Simulation summary

## rhombohedral HfTiC2 (R-3m)
optB88-vdW results
formation energy per atom: -1.00 eV per atom

## trigonal Cr2WHfN4 (P3m1), at the lattice parameters of Cr2WMoN4
PBEsol results
remark: doubtful
DOS within ~0.4 eV of E_F: 0.488 states/eV per atom

## orthorhombic FeCoPtNi (Pmm2), +1.6% [010] uniaxial strain
vdW-DF-C09 results
DOS within ~0.2 eV of E_F: 1.032 states/eV per atom
mean Fermi speed: 2.755 10⁵ m/s
spin polarization ratio near the Fermi energy: -60.63 %
highest spin magnetic moment among all atomic sites: 2.723 Bohr magnetons

## Ba2LuVO6 (Fm-3m)
r2SCAN results
net spin moment: 0.00 μB per atom